DFT results

Q: What does r2SCAN ΔSCF give for a Zn atom (neighbours O at 2.08, 2.13, 2.15 and 2.15 Å; H at 1.58 Å; nearest metal Zn at 2.73 Å; 1.58 Å from the defect) at an O vacancy holding one H (charge -1; as H on metal; the missing O was bonded to 1 In and 3 Zn; nearest metals In at 1.4 Å, Zn at 2.2 Å, Zn at 2.4 Å, Zn at 3.0 Å and In at 3.2 Å) in amorphous InGaZnO4 (a-InGaZnO4) (remark: not checked against measurements; a learned potential made the glass; metals trap two of the electrons, and in HSE06 such forms are almost never as stable as charge +1; includes a lasting rearrangement of the glass; without the cell's charged background, about 0.2 eV higher per unit of positive charge)?
A: The Zn 2p core-level shift (CLS) from the mean Zn binding energy in the pristine film is 0.14 eV.

Q: What does DFT (r2SCAN) give for C in an interstitial position in monoclinic hafnium(IV) oxide [P2_1/c, No. 14] (total magnetic moment 0 μB for q = 0 and 1 μB for q = -1, metastable configuration at q = -1) (remark: a lower electronic state was found; one charge is never the lowest (negative U); such values missed their lab check)?
A: The relaxation energy in charge state 0, from the equilibrium geometry of charge state -1 is 1.82 eV, the Huang–Rhys factor S for relaxation in charge state 0 from the geometry of charge state -1 is 56, the effective vibrational energy ħΩ of the charge 0 state along the 0/-1 configuration coordinate is 29 meV and the effective vibrational energy ħΩ of the charge -1 state along the 0/-1 configuration coordinate is 26 meV.

Q: What does r2SCAN+rVV10 give for a vacancy of S beside a vacancy of S in the same plane in free-standing monolayer 1T-PtS2 (remark: such values missed their lab check)?
A: The (+/0) defect level above the top of the valence band is 0.34 eV, the (+/0) defect level below the bottom of the conduction band is 1.73 eV, the (+1/0) transition level referenced to vacuum is -6.34 eV, the (0/-) defect level above the top of the valence band is 1.86 eV, the (0/-) defect level below the bottom of the conduction band is 0.21 eV and the (0/-1) transition level referenced to vacuum is -4.82 eV.

Q: What does a mean-field microkinetic model on optB88-vdW//rev-vdW-DF2 (worse than guessing on published processes) give for thermal ALD of Ru on Ru(0001) using RuCp2/CH3CH2I/H2 cycles (doses: 10 Pa for 2 s then 100 Pa for 10 s then 100 Pa for 10 s, with 5 s purges) (remark: this model missed its lab check; the model has no sink for the precursor's carbon, so any that stays limits growth; no growth of Ru, with solid C favoured; that may be false, as this functional puts deposition too far uphill)?
A: The net growth per cycle (GPC) of Ru at 100 °C is 0.00 atoms/nm², the net growth per cycle (GPC) of Ru at 200 °C is 0.00 atoms/nm² and the net growth per cycle (GPC) of Ru at 300 °C is 0.00 atoms/nm².

Q: What does DFT (PBEsol) give for IrAl (CsCl prototype), Σ3 (111)[1-10] symmetric tilt grain boundary, W on Ir site (area per solute atom of 0.62 nm²) (remark: not checked against measurements)?
A: The energy of the solute at its most stable segregation site minus that on a substitutional site in bulk IrAl is 0.31 eV.

Q: What does detailed balance with unit sticking on rev-vdW-DF2 give for cyclo-CH2CH2CH2CHCH adsorbed on the Co/Si-terminated CoSi2(110) surface (remark: this method missed its lab check on binding energies)?
A: The log10(k_d/s⁻¹) for desorption at 200 °C is 4.0, the log10(k_d/s⁻¹) for desorption at 300 °C is 6.5 and the log10(k_d/s⁻¹) for desorption at 400 °C is 8.1.

Task: estimate the ωB97M-V//PBE0-D3(BJ) result for the gas-phase reaction SiCl3(NiPr2) → SiCl3(NHiPr) + propene (remark: not checked against measurements).
Answer: reaction enthalpy at 298 K 60.1 kJ/mol, G(products) − G(reactants) at 298 K and 1 bar 0.0 kJ/mol, G(products) − G(reactants) at 500 K and 1 bar -41 kJ/mol and G(products) − G(reactants) at 700 K and 1 bar -81 kJ/mol

Q: What does LAK on r2SCAN geometries give for an O atom (bonded to 1 In and 2 Zn at 1.88 to 2.12 Å) in amorphous In-Zn oxide (In:Zn = 1:3) (defect-free, quenched sample 2) (remark: such values missed their lab check; a learned potential made the glass)?
A: The C_Q (e²qQ/h) of ¹⁷O is 3.30 MHz.

Q: What does hybrid DFT (HSE06) give for H in an interstitial position adjacent to a N-for-O substitution in wurtzite zinc monoxide (charge +1, spin 1/2, about Cs symmetry, nucleus: Zn with 3 O at 1.96 to 1.98 Å and 1 N at 1.98 Å, 1.98 Å from the atom with the most spin, mean of 2 alike) (remark: the isotropic part lacks core polarization)?
A: The ⁶⁷Zn isotropic hyperfine interaction A_iso is -21.5 MHz and the ⁶⁷Zn anisotropic hyperfine constant b (A∥ = a + 2b) is -2.09 MHz.

Q: What does rev-vdW-DF2 give for atomic O adsorbed on Ir(211) precovered with 7.7 O per nm² (1.82 nm² cell)?
A: The net Bader charge of the adsorbate is -0.73 e, the ΔΦ_ads is 0.04 eV and the largest harmonic frequency of the adsorbed species is 484 cm⁻¹.

Q: What does PBE0-D3(BJ) give for the gas-phase reaction [Zn(NMe2)2]2 → 2 Zn(NMe2)2 (remark: not checked against measurements)?
A: The ΔH_diss at 298 K is 152.0 kJ/mol and the entropy of reaction, ΔS_rxn (T = 298 K, P = 1 bar) is 190 J/(mol K).

Task: estimate the optB88-vdW//r2SCAN+rVV10 result for the reaction Ru(PhEt)(Et-chd) → Ru(PhEt)* + Et-chd (Ru(PhEt)(Et-chd) = (1-ethyl-1,4-cyclohexadiene)(ethylbenzene)ruthenium) at a full inhibitor layer of (dimethylamino)trimethylsilane (bound by SiMe3(NMe2) + H* → SiC3H9* + C2H7N; 0.7 per nm²) on SiOCH model surface of methylated a-SiO2 (2.8 Si-CH3/nm², 1.4 OH/nm²) (1.45 nm² supercell) (remark: not checked against measurements; one patch of a glass that a learned potential made; the slab may have a lower form).
Answer: ΔE_r for non-interacting reactants going to non-interacting products 3.05 eV

Q: What does harmonic transition-state theory on r2SCAN+rVV10//rev-vdW-DF2 give for AlH2(N(CH3)2)* → AlH(N(CH3)2)* + H* on Al/Rh-terminated RhAl(110) (remark: the same calculation in rev-vdW-DF2 missed its lab check on barriers)?
A: The base-10 logarithm of the forward reaction rate constant in s⁻¹ at 200 °C is 12.9, the base-10 logarithm of the forward reaction rate constant in s⁻¹ at 300 °C is 12.9, the base-10 logarithm of the forward reaction rate constant in s⁻¹ at 400 °C is 13.0, the log10(k_rev/s⁻¹) at 300 °C, per site at unit coverages is 12.0 and the log10 of the reactive uptake coefficient per gas-surface collision at T = 300 °C is 0.0.

Q: What does DFT (r2SCAN) give for interstitial F in a stack of monoclinic HfO2(010) between TiN(001) electrodes with 3.7 extra O per nm² (at a distance of 10.7 Å from the surface atomic plane of the electrode at interface 1, within monoclinic HfO2, areal concentration 9.4×10¹³ cm⁻²) (remark: one site in one model; only one void was searched; not checked against measurements)?
A: The E_f(E_F,electrode) relative to molecular F2 is -2.22 eV.

Task: estimate the r2SCAN + SOC + Boltzmann transport with a constant mean free path result for LaRh3B2 [P6/mmm] (r2SCAN structure) (remark: the same calculation in r2SCAN missed its lab check; so anisotropic that a polycrystal's value can lie far from the mean).
Answer: 295 K ordinary Hall coeff. (low field, B along a, − for electrons, + for holes) 2.26 ×10⁻¹⁰ m³/C, 295 K low-field ordinary Hall coefficient (B along c, electrons negative, holes positive) 6.62 ×10⁻¹⁰ m³/C and ordinary Hall coefficient R_0 in the weak-field limit at 295 K, averaged over directions (negative for electron-like carriers) 3.71 ×10⁻¹⁰ m³/C

Q: What does r2SCAN-D4//ωB97X-D3(BJ) give for the gas-phase dissociative electron attachment e⁻ + MoS3 → MoS2 + S⁻ (remark: not checked against measurements)?
A: The thermodynamic threshold energy at 0 K is 2.25 eV.